Simulation summary

Within TASK, substitutional Al on an In site with added H near the amorphous HfO2/amorphous In3GaZn2O8 interface (1.5 Å into the a-In3GaZn2O8 from interface 1) (remark: one site in one model; a metastable level in HSE06; the glass itself may hold the carrier; the same calculation in HSE06 missed its lab check) is found to have a thermodynamic transition level ε(0/-1) relative to the valence band maximum of amorphous In3GaZn2O8 of 0.15 eV.